Computed values

FrDyTe₄ (P4/nbm, #125) was studied in r²SCAN+rVV10, where its electron mass (in the ab plane) equals 0.42 m_e and its electron mass (along c) equals 3.7 m_e.
Within r2SCAN meta-GGA, KMg₂AlF₈ (C2/m, #12) is found to have an electron mass (along b) of 0.56 m_e, an electron mass (at 2° from c) of 0.59 m_e and an electron mass (at 2° from the normal to the bc plane) of 0.61 m_e.
Within r²SCAN+rVV10, TlCuNpSe₃ (Cmcm, #63) is found to have an electron mass (along c) of 2.3 m_e, an electron mass (along a) of 3.0 m_e and an electron mass (along b) of 5.5 m_e.
CaCl2-type calcium bromide (Pnnm, #58) was studied in r²SCAN+rVV10, where its electron mass (along c) equals 0.51 m_e, its electron mass (along b) equals 1.2 m_e and its electron mass (along a) equals 1.2 m_e.
Ag2MnAuCl8 (P-1) was studied in r²SCAN+U, where its electron mass (at 3° from [1−10]) equals 0.37 m_e, its electron mass (at 6° from [11−1]) equals 0.73 m_e and its electron mass (along [111]) equals 6.8 m_e.
Rb₃TlBe₂F₈ (P3̄m1, #164) was studied in r2SCAN meta-GGA, where its electron mass (in the ab plane) equals 1.5 m_e and its electron mass (along c) equals 7.2 m_e.
Bi₂TeSeCl₂ (P3m1, #156) was studied in r²SCAN+rVV10, where its electron mass (in the ab plane) equals 0.27 m_e and its electron mass (along c) equals 8.9 m_e.
Within r2SCAN meta-GGA, Ho2ZrS5 (Pnma) is found to have an electron mass (along b) of 0.50 m_e, an electron mass (along c) of 1.1 m_e and an electron mass (along a) of 1.6 m_e.
KLaF4 (Pnma) was studied in r2SCAN meta-GGA, where its electron mass (along b) equals 20 m_e.
Within r2SCAN meta-GGA, SrMoN₃ (P1, #1) is found to have an electron mass (at 18° from the normal to the bc plane) of 0.59 m_e, an electron mass (at 10° from [1−1−1]) of 1.2 m_e and an electron mass (at 12° from [01−1]) of 22 m_e.
Within r2SCAN meta-GGA, Ag₂HgF₈ (P4/mcc, #124) is found to have an electron mass (in the ab plane) of 3.9 m_e and an electron mass (along c) of 1.2 m_e.
RbLiNbBr₆ (P3̄1c, #163) was studied in r²SCAN+rVV10, where its electron mass (in the ab plane) equals 11 m_e and its electron mass (along c) equals 23 m_e.